Computed values

Task: estimate the PBEsol on HSE06 geometries result for Mn on La's site in hexagonal La2O3 (P-3m1) (charge 0, spin 2, about C1 symmetry, nucleus: La with 7 O at 2.34 to 2.98 Å, 3.91 Å from the atom with the most spin) (remark: hardly checked against measurements for such a metal; the isotropic part lacks core polarization).
Answer: isotropic ¹³⁹La hyperfine coupling a 5.14 MHz and axial ¹³⁹La hyperfine coupling b (A∥ = a + 2b) 0.49 MHz

Task: estimate the r2SCAN on HSE06 geometries result for La on Hf's site next to a vacancy of O in HfZrO4 (Pc) (polar orthorhombic phase, Hf and Zr in alternate (001) planes, charge -2, spin 1/2, on the O site with 2 Hf and 1 Zr at a mean 2.11 Å, about C1 symmetry, nucleus: La with 7 O at 2.33 to 2.89 Å, part of the defect, 3.53 Å from the atom with the most spin) (remark: hardly checked against measurements for such a metal; the isotropic part lacks core polarization).
Answer: isotropic ¹³⁹La hyperfine coupling a -12.0 MHz and axial ¹³⁹La hyperfine coupling b (A∥ = a + 2b) 6.25 MHz